flake-C10 adsorbed on Ru(10-15), flake-C10: two fused rings of six bare carbon atoms
functional: rev-vdW-DF2
shortest bond from adsorbate C to surface Ru: 2.04 Å
longest C-C bond length within the adsorbate: 1.51 Å